First-principles data

* YSc5Zn6 (Immm): r2SCAN meta-GGA unscreened Drude plasma energy 3.95 eV, lowest bare plasma energy over all polarisations 3.45 eV, lowest bulk plasmon energy 13.26 eV, α_s (opaque sample) 48 %, daylight transmittance of a 10 nm film 29 %, spectral width of the indefinite-permittivity range 0.00 eV
* Sc2InN (P6_3/mmc): r2SCAN meta-GGA unscreened Drude plasma energy 4.33 eV, lowest bare plasma energy over all polarisations 2.15 eV, lowest bulk plasmon energy 12.96 eV, α_s (opaque sample) 48 %, daylight transmittance of a 10 nm film 35 %, spectral width of the indefinite-permittivity range 0.11 eV
* AgFe2Mo3O12 (P-1): r2SCAN+U energy separation to the next valence band of the same spin 0.08 eV
* NiFe3V2(PO4)6 (P1): r2SCAN+U single-crystal elastic constant C45 -3.9 GPa, single-crystal elastic constant C46 2.0 GPa, single-crystal elastic constant C56 10.3 GPa
* Mn2GaN (C2/m): r2SCAN meta-GGA Mn 3d partial density of states at the Fermi level per eV per Mn atom 0.53, Ga 4s partial density of states at the Fermi level per eV per Ga atom 0.11, Ga 4p partial density of states at the Fermi level per eV per Ga atom 0.21, N 2p partial density of states at the Fermi level per eV per N atom 0.18
* TlBaUBr6 (P-31c): r2SCAN+U ΔE_hull 64 meV atom⁻¹, calculated density 4.65 g/cm³
* Zr4NbRh3 (P4/mmm): r2SCAN meta-GGA electron occupation of the 4d subshell per zirconium atom 2.9, barycentre of the filled part of the Zr 4d band referenced to the Fermi energy -2.51 eV, electron occupation of the 4d subshell per niobium atom 4.4, barycentre of the filled part of the Nb 4d band referenced to the Fermi energy -1.46 eV, electron occupation of the 4d subshell per rhodium atom 8.3, barycentre of the filled part of the Rh 4d band referenced to the Fermi energy -3.17 eV
* Ag3Sn4Se8 (C2/m): r2SCAN+rVV10 Fermi-level density of states g(E_F) in the presence of SOC 0.34 per eV per atom